Simulation summary

Within MACE-MPA-0 (machine-learned potential), Pb₂HfTiO₆ (space group #160) is found to have a lowest zone-center optical phonon frequency (negative if imaginary) of -30.89 cm⁻¹.
w-BN (space group P63mc) (+3% uniaxial strain along [0001]) was studied in LDA, where its lowest zone-center optical phonon frequency (negative if imaginary) equals 471.7 cm⁻¹ and its one-third of the trace of the high-frequency dielectric tensor equals 4.630. As measured, unstrained BN (phase not stated) has an electronic permittivity of 4.5.
Within MACE-MPA-0+D3(BJ) (machine-learned potential), KAuTe₅ (space group #72) (remark: doubtful: it relaxed to a cell whose proportions differ from the given one's by over 8%) is found to have a lowest zone-center optical phonon frequency (negative if imaginary) of -27.03 cm⁻¹.
A two-dimensional structure of ZrSSe (in-plane εxx = εyy = +2%) was studied in GFN1-xTB (tight binding), where its lowest zone-center optical phonon frequency (negative if imaginary) equals 111.7 cm⁻¹.
Within r2SCAN, ThZr2O6 (space group C2/m) (on the lattice of ThTi2O6) is found to have a lowest zone-center optical phonon frequency (negative if imaginary) of -95.62 cm⁻¹, a one-third of the trace of the high-frequency dielectric tensor of 4.327 and an orientationally averaged refractive index in the long-wavelength limit of 2.080.
Within r2SCAN, Ga₅ScN₆ (space group #146) is found to have a lowest zone-center optical phonon frequency (negative if imaginary) of 144.4 cm⁻¹, a one-third of the trace of the high-frequency dielectric tensor of 5.642, an orientationally averaged refractive index in the long-wavelength limit of 2.375 and a Δn (ne − no) of 0.041.
PtAg₃ (space group #221) was studied in SevenNet-l3i5 (machine-learned potential), where its lowest zone-center optical phonon frequency (negative if imaginary) equals 113.0 cm⁻¹.
RbCs₄F₃Br₂ (space group #123) was studied in PBEsol, where its lowest zone-center optical phonon frequency (negative if imaginary) equals -73.58 cm⁻¹.